Computed values

At the DFT (PBEsol) level, tetragonal HfMgSb (space group P4/nmm, No. 129) shows an elastic stiffness c33 of 161.8 GPa, an elastic stiffness c44 of 33.09 GPa, a ħω_p (directional average) of 3.156 eV, an intraband plasma frequency ω$_{p}$ (E ∥ ab) of 3.792 eV, a Drude ħω_p (c-axis component) of 1.064 eV and an orientation-averaged ρλ product of 30.80 10⁻¹⁶ Ω m².